Calculated properties

Q: What does r²SCAN + SOC give for CrZrSbO6 (space group P42nm)?
A: The magnetic anisotropy constant is -0.063 MJ/m³ and the magnetic anisotropy energy is -0.041 meV per magnetic atom.

Task: estimate the r²SCAN+rVV10 result for Tl3Sr2PaSe6 (space group C2/m).
Answer: electron mass (along b) 38 m_e and electron mass (at 4° from a) 44 m_e

Task: estimate the r2SCAN result for Ba3SrPt8 (space group R3m).
Answer: nearest neighbours (Pt–Pt) 2.77 Å, nearest neighbours (Ba–Pt) 3.26 Å and nearest neighbours (Sr–Pt) 3.26 Å

Task: estimate the r²SCAN+U+rVV10 result for CsHgVCl6 (space group C2).
Answer: volume 32.0 Å³/atom